Q: What does DFT-LDA give for Ti₃Cu (space group #221) (lattice fixed to that of Zr₃Cu)?
A: The electronic DOS in a window of about ±0.2 eV centered on the Fermi energy is 2.149 states/eV per atom, the mean Fermi velocity ⟨vF⟩ is 1.402 10⁵ m/s and the largest local magnetic moment (spin contribution) is 0.000 μB.